Simulation summary

| Formula | System | Functional | Remark | Oxygen-17 quadrupolar coupling C_Q [MHz] |
|---|---|---|---|---|
| a-InGaZnO₄ (cooling rate 3 K/ps) | O atom (bonded to 3 In and 1 Ga; 2.26 Å from the defect) at interstitial H (charge -1; as a hydroxyl; nearest metals Zn at 2.5 Å, In at 2.6 Å, In at 2.7 Å, In at 2.7 Å and In at 2.7 Å) | LAK on r2SCAN geometries | such values missed their lab check; a learned potential made the glass; metals trap two of the electrons, and in HSE06 such forms are almost never as stable as charge +1; includes a lasting rearrangement of the glass | -3.67 |
| a-In–Ga–Zn–O with cation ratio In:Ga:Zn = 3:2:1 | O atom (bonded to 1 In, 1 Ga and 1 Zn at 1.83 to 2.11 Å), defect-free, quenched sample 8 | LAK on r2SCAN geometries | such values missed their lab check; a learned potential made the glass; the sign means little, as η is near 1 | 4.13 |